DFT results

We ran PBEsol+D3(BJ) on a (100) film of InBi (about 10 Å thick, with As for the outermost Bi) and found that its work function is 4.3 eV. When a neutral Li-site vacancy (VLi) (site 2 of 2) in rhombohedral NbTaLi2O6 in R3, no. 146 (40-atom cell, from the pure elements) is calculated with DFT-PBE (remark: doubtful: it includes the strain energy of another functional's geometry), the formation energy is 5.0 eV. We ran DFT-PBE on tetragonal NiLaSi in I4_1md, no. 109 and found that its density of states within about 0.2 eV of the Fermi level is 0.746 states/eV per atom. When tetragonal Ni6PtFe in P4/mmm, no. 123 is calculated with EAM (force field), the bulk modulus is 186 GPa. When the (11-20) surface of LaCoO3 in R-3c (5.4 Å film) is calculated with DFT-PBEsol, the surface energy is 1.1 J/m2. When a 2D sheet of Sc4SeTe5 is calculated with MACE-MPA-0 (machine-learned potential), the formation energy is -1.2 eV/atom. When a trigonal Mg2SSe(11-20) slab in P3m1, no. 156 (10.4 Å film) is calculated with PET-OMAD-S (machine-learned potential), the surface energy is 0.5 J/m2. We ran DFT-PBE on the (001) surface of Sr2CuO4 in I4/mmm (12.1 Å film) (remark: doubtful: it includes the strain energy of another functional's geometry) and found that its surface energy is 0.4 J/m2. We ran HSE06@PBE on a (100)-oriented film of ZnSrPF (about 8 Å thick) and found that its ionization energy is 4.4 eV. When the (010) surface of Al3PAsSb in Imm2 (8.2 Å film) is calculated with PBE+D3(BJ), the ionization energy is 5.0 eV. We ran PET-OMAD-S (machine-learned potential) on hexagonal Mg2AsBr in P-6m2, no. 187 and found that its volume is 26 Å³/atom. We ran PET-OMat-S (machine-learned potential) on an orthorhombic PdPtSi2(010) slab in Pmc2_1, no. 26 (6.0 Å film) and found that its surface energy is 1.7 J/m2. We ran PBE+rVV10L on trigonal Zr3C2N in P-31m, no. 162 and found that its density of states within about 0.4 eV of the Fermi level is 0.333 states/eV per atom. When the (111) surface of cubic diamond (carbon) (10.3 Å film, hydrogen-capped) is calculated with DFT-PBEsol, the ionization energy is 3.5 eV. When a D0a Ni3Mo(100) slab (6.3 Å film) is calculated with DFT (r2SCAN) (remark: doubtful: it includes the strain energy of another functional's geometry), the surface energy is 2.5 J/m2. We ran DFT (r2SCAN) on monoclinic Al3GaP4 in Cc, no. 9 and found that its volume is 20 Å³/atom.